Q: What does PET-OMat-S (machine-learned potential) give for W3GeSi5 [Fmm2]?
A: The shear modulus (VRH average) is 151.4 GPa and the Hill-averaged Young's modulus is 365.2 GPa.

Q: What does DFT (PBEsol) give for a neutral missing indium atom (V_In) (next to 6 As and 2 In) in In5GaAs6 [Amm2] (24-atom cell)?
A: The mean radial shift ⟨Δr⟩ of the defect's first neighbours (negative if inward) is -0.094 Å and the largest displacement of a host atom is 1.013 Å.